Simulation summary

* Y-doped tetragonal (P42/nmc) Hf₀.₅Zr₀.₅O₂ with Y on 6.25% of cation sites and compensating vacancies on 1.56% of O sites, -1% biaxial strain relative to the polar phase's (001) plane, lowest-energy orientation for this phase, one Hf₁₅Zr₁₅Y₂O₆₃ SQS cell: HSE06 on r2SCAN+rVV10 geometries (remark: the same calculation in r2SCAN+rVV10 missed its lab check) energy above the polar Pca2_1 film 22.4 meV per formula unit
* MoSi2 (I4/mmm), Ni on Si's site: RPBE + defect scattering theory (remark: not checked against measurements; only the initial slope, as a whole at.% may add far less; may not be converged with the cell's size; it's magnetic in only some functionals) average residual resistivity per at.% over crystal directions, dilute limit 206 μΩ cm per at.%
* corundum (Al₂O₃), S substituting for O: G0W0@r2SCAN + r2SCAN relaxation energies (remark: the host's gap may be too narrow; not converged with the cell's size; not checked against measurements) (+2/+1) level relative to the valence band maximum 2.39 eV, (+1/0) level relative to the valence band maximum 2.35 eV
* BPSG dielectric containing three boron and two phosphorus atoms per 14 silicon atoms (represented by Si₂₈B₆P₄O₇₅), reaction B-O + NH3 → B-NH2 + H-O of one molecule with one B-O bond, at one 1.38 Å bond picked for a low transition state, with the attacked B bonded to 3 O, and the leaving O to 1 B and 1 P at an angle of 140° to the bond, with the molecule beside it, before it reacts: r2SCAN+rVV10 (remark: the glass is a bond-switching model) Bader atomic charge Q of the attacked boron centre 2.43 e, Bader effective charge of the departing O atom -1.58 e, QTAIM charge of the molecule's N atom -1.37 e, QTAIM charge of the transferred H atom 0.47 e
* dissociation of BOC(CH₃)(CHC(CH₃)(O))* into acac* and B* on Rh(211), acac: acetylacetonate: r2SCAN+rVV10//rev-vdW-DF2 (remark: the same calculation in rev-vdW-DF2 missed its lab check; the slab's lower magnetic state isn't used) forward barrier Ea,fwd, referenced to the adsorbed reactant 1.30 eV
* SiH₃⁻ loss from Co(SiH₃)(CO)⁻ to form Co(CO) in the gas phase: ωB97M-V//ωB97X-D3(BJ) (remark: not checked against measurements; unsure, as CCSD(T) disagrees; spin-contaminated) energy change on dissociation at 0 K 2.73 eV
* 3C-SiC, pair made of N substituting for C and a Si monovacancy, 3C polytype, charge 0, spin 3/2, about C3v symmetry, nucleus: C with 4 Si at 1.88 to 1.90 Å, 2.91 Å from the atom with the most spin, mean of 6 alike: r2SCAN on HSE06 geometries (remark: a state with opposed spins is lower; not HSE06's ground state; in a test radical the isotropic part was over 25% off the all-electron value) isotropic HFCC for ¹³C 6.93 MHz, b(¹³C) (where A∥ = a + 2b) 1.61 MHz
* ferroelectric LiNbO₃, Na substituting for Nb: HSE06 (remark: this charge state isn't settled) shortest Na–O separation, defect charge +4 2.14 Å, Na off-site displacement, q = +4 1.16 Å, shortest Na–O separation, defect charge +3 2.09 Å, Na off-site displacement, q = +3 0.79 Å, shortest Na–O separation, defect charge +1 2.06 Å, Na off-site displacement, q = +1 0.62 Å
* hfac* + NH₃* → Hhfac* + NH₂* on Cu(111), Hhfac: hexafluoroacetylacetone (enol), hfac: hexafluoroacetylacetonate: harmonic transition-state theory on RPBE//rev-vdW-DF2 (remark: a lower minimum lies just before the saddle) log10 of the forward rate coefficient in s⁻¹ per surface site at 200 °C, for unit coverages of the reactants 5.1, log10 of the forward rate coefficient in s⁻¹ per surface site at 300 °C, for unit coverages of the reactants 6.3, log10 of the forward rate coefficient in s⁻¹ per surface site at 400 °C, for unit coverages of the reactants 7.0
* a-In–Ga–Zn–O with cation ratio In:Ga:Zn = 1:3:2, O atom (neighbours Ga at 1.80 Å (which has 4 O), In at 2.05 Å (5 O), Zn at 2.18 Å (5 O); 2.7 Å from the defect) at interstitial H (charge -1; as H on metal; nearest metals Zn at 1.6 Å, Ga at 1.8 Å, Zn at 2.8 Å, Zn at 2.9 Å and Ga at 2.9 Å): HSE06 ΔSCF on r2SCAN geometries (remark: not checked against measurements; a learned potential made the glass; usually not the lowest form at this charge; without the cell's charged background, about 0.2 eV higher per unit of positive charge) O 1s core-level shift (CLS) from the mean O binding energy in the pristine film -0.73 eV
* diamond-cubic Ge (Fd-3m), Ir at a substitutional site, μ_tot(q = 0) = 1 μB, μ_tot(q = -1) = 0 μB: DD-r2SCAN + one-dimensional multiphonon theory with HSE06 coupling (remark: the spin is unsure; the carrier changes its orbital on the way; from an extrapolated curve; such values missed their lab check badly, and real capture can be far faster) direct MPE electron capture cross section at 300 K (initial charge 0) 4.7e-15 cm²
* aqueous cleavage of the Si-H bond of Si(OSiH3)3-H (a cluster model of silicon's native oxide) by HF with HCl, 3 extra explicit H2O, [preassociated etchant] = 1 M, associative mechanism: LC-ωPBE-D3(BJ)/SMD//B3LYP-D4 (remark: this method missed its lab check) Gibbs free energy of the reactant complex relative to the separated reactants at 25 °C 38.6 kJ mol⁻¹, free energy of activation from the separated reactants to the first transition state at 25 °C (Si–F bond formation with 3 hydrogen transfers) 76.8 kJ mol⁻¹, free energy of the adduct intermediate relative to the isolated reactants at 25 °C 50.0 kJ mol⁻¹, free energy of the second transition state (Si–H bond breaking and hydrogen transfer) with respect to the isolated reactants at 25 °C 89.8 kJ mol⁻¹, relative free energy of the product complex (PC) at 25 °C, with the sum of the isolated reactants set to zero -68.4 kJ mol⁻¹